DFT results

| Formula | Space group | System | Method | Remark | Result |
|---|---|---|---|---|---|
| Rh$_{11}$CdTa$_4$ | P4/mmm | pair arrangement: intermediate | TM | doubtful: it includes the strain energy of another functional's geometry | pair binding energy (negative = bound) 0.039 eV |
| Ta$_2$MgO$_6$ | P4$_2$/mnm | Zr-for-Ta substitution (Zr$_{Ta}$), 1 of 8 replaced | hybrid DFT (HSE06) | doubtful: it includes the strain energy of another functional's geometry | substitution energy 1.76 eV |
| Co$_{12}$W$_2$TaTi | Amm2 | Zr-for-W substitution (Zr$_{W}$) (site 1 of 2), 1 of 4 replaced | r²SCAN+SOC | - | DOS within ~0.4 eV of E$_F$ 0.821 states/eV per atom |
| Sr$_5$Si$_4$ | - | film, in (010) orientation,, film thickness ~7 Å | DFT-PBEsol | - | cell length a 10.29 angstrom; lattice parameter b 11.21 angstrom; average nearest-neighbor distance 2.844 angstrom; z$_{max}$ − z$_{min}$ of the atomic positions 5.181 angstrom |
| Co$_3$Hf$_2$Sc$_2$ | R-3m | - | DFT-PBEsol | - | B$_0$ 131 GPa |
| akimotoite (MgSiO3) | R-3 | Pt substituting for Mg, 1 in 8 | DFT-PBEsol | - | substitution energy 8.14 eV |
| PdPtSc$_2$ | Fm-3m | neutral Pd on the Sc site (Pd$_{Sc}$), pure-element reservoirs, 32-atom supercell | r²SCAN+SOC | - | defect formation enthalpy ΔH$_f$ 0.78 eV |
| CoRhAs2 | P21/m | (010) surface, 5.3 Å film | DFT (r2SCAN) | - | surface energy σ 1.30 J/m² |
| B$_4$PAs$_2$Sb (11-20) surface | R3m | 6.8 Å thick | HISS+SOC | doubtful: it includes the strain energy of another functional's geometry | surface energy σ 1.51 J/m² |
| CuPdAsO (100) surface | P4/nmm | 7.8 Å thick | vdW-DF3-opt1 | - | vacuum work function 5.21 eV |
| Bi$_4$Ba$_3$Li$_4$ | C2/m | neutral Bi vacancy (V$_{Bi}$) (6-fold site), supercell of 33 atoms | r²SCAN+SOC | - | DOS within ~0.4 eV of E$_F$ 0.164 states/eV per atom |
| VTi$_2$Ge$_6$ | C222 | - | WC | doubtful: it includes the strain energy of another functional's geometry | ΔE$_f$ -0.42 eV/atom |